When gaseous Ti(NMe2) (name: (dimethylamido)titanium) is calculated with binary-encounter-Bethe (BEB) theory on G0W0 levels//ωB97X-D3(BJ) (remark: not checked against measurements; a ground state's spin is unsure), the total electron-impact ionization cross section at 50 eV is 14.1 Å², the total electron-impact ionization cross section at 70 eV is 14.5 Å², the total electron-impact ionization cross section at 100 eV is 13.9 Å², the total electron-impact ionization cross section at 200 eV is 10.9 Å², the total electron-impact ionization cross section at 500 eV is 6.40 Å² and the total electron-impact ionization cross section at 1000 eV is 3.88 Å². We ran binary-encounter-Bethe (BEB) theory on G0W0 levels//ωB97X-D3(BJ) on gaseous LaH(NEtMe)2 (name: bis(ethylmethylamido)hydridolanthanum) (remark: not checked against measurements) and found that its total electron-impact ionization cross section at 50 eV is 29.7 Å², its total electron-impact ionization cross section at 70 eV is 30.8 Å², its total electron-impact ionization cross section at 100 eV is 29.6 Å², its total electron-impact ionization cross section at 200 eV is 23.0 Å², its total electron-impact ionization cross section at 500 eV is 13.3 Å² and its total electron-impact ionization cross section at 1000 eV is 7.99 Å². When gaseous ReMe (name: methylrhenium) is calculated with binary-encounter-Bethe (BEB) theory on G0W0 levels//ωB97X-D3(BJ) (remark: not checked against measurements), the total electron-impact ionization cross section at 50 eV is 10.8 Å², the total electron-impact ionization cross section at 70 eV is 10.9 Å², the total electron-impact ionization cross section at 100 eV is 10.2 Å², the total electron-impact ionization cross section at 200 eV is 7.79 Å², the total electron-impact ionization cross section at 500 eV is 4.47 Å² and the total electron-impact ionization cross section at 1000 eV is 2.69 Å². When gaseous NbO (name: niobium monoxide) is calculated with binary-encounter-Bethe (BEB) theory on G0W0 levels//ωB97X-D3(BJ) (remark: not checked against measurements), the total electron-impact ionization cross section at 50 eV is 7.74 Å², the total electron-impact ionization cross section at 70 eV is 7.89 Å², the total electron-impact ionization cross section at 100 eV is 7.56 Å², the total electron-impact ionization cross section at 200 eV is 5.98 Å², the total electron-impact ionization cross section at 500 eV is 3.54 Å² and the total electron-impact ionization cross section at 1000 eV is 2.15 Å². When gaseous Fe(dmbd)(CO)3 (name: tricarbonyl(2,3-dimethylbutadiene)iron) is calculated with binary-encounter-Bethe (BEB) theory on G0W0 levels//ωB97X-D3(BJ) (remark: not checked against measurements), the total electron-impact ionization cross section at 50 eV is 26.1 Å², the total electron-impact ionization cross section at 70 eV is 28.5 Å², the total electron-impact ionization cross section at 100 eV is 28.6 Å², the total electron-impact ionization cross section at 200 eV is 23.9 Å², the total electron-impact ionization cross section at 500 eV is 14.7 Å² and the total electron-impact ionization cross section at 1000 eV is 9.13 Å². We ran binary-encounter-Bethe (BEB) theory on Hartree-Fock orbitals with an ωB97M-V threshold on gaseous W(CO)4(NMe3) (name: tetracarbonyl(trimethylamine)tungsten) (remark: not checked against measurements) and found that its total electron-impact ionization cross section at 50 eV is 23.7 Å², its total electron-impact ionization cross section at 70 eV is 25.8 Å², its total electron-impact ionization cross section at 100 eV is 25.8 Å², its total electron-impact ionization cross section at 200 eV is 21.3 Å², its total electron-impact ionization cross section at 500 eV is 12.9 Å² and its total electron-impact ionization cross section at 1000 eV is 7.94 Å². We ran binary-encounter-Bethe (BEB) theory on G0W0 levels//ωB97X-D3(BJ) on gaseous Zr(MeCp)(OMe) (name: methoxo(methylcyclopentadienyl)zirconium) (remark: not checked against measurements) and found that its total electron-impact ionization cross section at 50 eV is 25.7 Å², its total electron-impact ionization cross section at 70 eV is 26.6 Å², its total electron-impact ionization cross section at 100 eV is 25.6 Å², its total electron-impact ionization cross section at 200 eV is 20.0 Å², its total electron-impact ionization cross section at 500 eV is 11.6 Å² and its total electron-impact ionization cross section at 1000 eV is 7.04 Å². We ran binary-encounter-Bethe (BEB) theory on G0W0 levels//ωB97X-D3(BJ) on gaseous Ru(C6H6)2 (name: bis(benzene)ruthenium) (remark: not checked against measurements) and found that its total electron-impact ionization cross section at 50 eV is 37.0 Å², its total electron-impact ionization cross section at 70 eV is 38.3 Å², its total electron-impact ionization cross section at 100 eV is 36.9 Å², its total electron-impact ionization cross section at 200 eV is 28.9 Å², its total electron-impact ionization cross section at 500 eV is 16.8 Å² and its total electron-impact ionization cross section at 1000 eV is 10.2 Å². When gaseous Mo(O)Me (name: methyloxomolybdenum) is calculated with binary-encounter-Bethe (BEB) theory on G0W0 levels//ωB97X-D3(BJ) (remark: not checked against measurements), the total electron-impact ionization cross section at 50 eV is 10.1 Å², the total electron-impact ionization cross section at 70 eV is 10.6 Å², the total electron-impact ionization cross section at 100 eV is 10.3 Å², the total electron-impact ionization cross section at 200 eV is 8.29 Å², the total electron-impact ionization cross section at 500 eV is 4.93 Å² and the total electron-impact ionization cross section at 1000 eV is 3.01 Å². We ran binary-encounter-Bethe (BEB) theory on G0W0 levels//ωB97X-D3(BJ) on gaseous Rh(NO) (name: nitrosylrhodium) (remark: not checked against measurements) and found that its total electron-impact ionization cross section at 50 eV is 10.6 Å², its total electron-impact ionization cross section at 70 eV is 11.2 Å², its total electron-impact ionization cross section at 100 eV is 11.0 Å², its total electron-impact ionization cross section at 200 eV is 9.08 Å², its total electron-impact ionization cross section at 500 eV is 5.55 Å² and its total electron-impact ionization cross section at 1000 eV is 3.41 Å². When gaseous ZnMe(NMe2) (name: (dimethylamido)(methyl)zinc) is calculated with binary-encounter-Bethe (BEB) theory on G0W0 levels//ωB97X-D3(BJ) (remark: not checked against measurements), the total electron-impact ionization cross section at 50 eV is 13.8 Å², the total electron-impact ionization cross section at 70 eV is 14.8 Å², the total electron-impact ionization cross section at 100 eV is 14.6 Å², the total electron-impact ionization cross section at 200 eV is 12.1 Å², the total electron-impact ionization cross section at 500 eV is 7.56 Å² and the total electron-impact ionization cross section at 1000 eV is 4.74 Å².